Simulation summary

When a freestanding [111]-oriented nanowire, 0.44 nm in diameter, of Ir in Fm-3m, #225 (periodic cell containing 7 atoms) is calculated with DFT (r2SCAN), the fraction of bulk bonds broken in the ideal cut (bond cutoff 3.27 Å) is 57 % and the fraction of atoms with CN < CN_bulk in the ideal bulk-truncated structure is 100 %.